{"formula": "cubic sodium lithium antimonide Na₂LiSb", "sg": "#216", "xc": "MACE-MPA-0 (machine-learned potential)", "bulk modulus [GPa]": 29}
{"formula": "Be2Hg4Se5Te", "sg": "P3m1", "xc": "GGA-PBEsol", "bulk modulus [GPa]": 52}
{"formula": "Hf2TeSeS8", "sg": "P-1", "xc": "HSE06+D3(BJ)", "bulk modulus [GPa]": 43}
{"formula": "trigonal lithium lutetium silver phosphide LiLuAg₂P₂", "sg": "#164", "xc": "GGA-PBEsol", "bulk modulus [GPa]": 92}
{"formula": "tetragonal sodium lanthanum vanadium oxide NaLaVO₄", "sg": "#129", "xc": "GGA-PBEsol", "remark": "not the ground state", "bulk modulus [GPa]": 123}
{"formula": "tetragonal Fe-Sn compound Fe₄Sn₃", "sg": "#139", "xc": "PET-OMat-S (machine-learned potential)", "remark": "doubtful: the cell is unstable against strain in DFT", "bulk modulus [GPa]": 50}
{"formula": "cubic Li-Ti-Rh-Pb compound LiTiRhPb", "sg": "#216", "xc": "GGA-PBEsol", "bulk modulus [GPa]": 129}
{"formula": "trigonal strontium silver selenide SrAg₂Se₂", "sg": "#164", "xc": "GGA-PBEsol", "bulk modulus [GPa]": 57}
{"formula": "hexagonal zirconium molybdenum boride Zr₂MoB₆", "sg": "#191", "xc": "SevenNet-0 (machine-learned potential)", "bulk modulus [GPa]": 251}
{"formula": "ZrV5W2", "sg": "I4/mmm", "xc": "GGA-PBEsol", "bulk modulus [GPa]": 203}
{"formula": "orthorhombic Y-Pt-Ag compound Y₂PtAg", "sg": "#38", "xc": "PET-OMAD-S (machine-learned potential)", "bulk modulus [GPa]": 86}
{"formula": "tetragonal Sc-Au-Ag compound ScAuAg", "sg": "#107", "xc": "HSE", "bulk modulus [GPa]": 109}
{"formula": "tetragonal Ir-Pd-Ga compound Ir₂PdGa₃", "sg": "#123", "xc": "GGA-PBEsol", "bulk modulus [GPa]": 208}
{"formula": "IrCoSi2", "sg": "Pmn21", "xc": "PET-OMat-S (machine-learned potential)", "bulk modulus [GPa]": 196}
{"formula": "tetragonal rubidium silver hydride RbAgH₃", "sg": "#139", "xc": "r²SCAN", "bulk modulus [GPa]": 16}
{"formula": "V5Pd", "sg": "Cmmm", "xc": "HSE", "bulk modulus [GPa]": 211}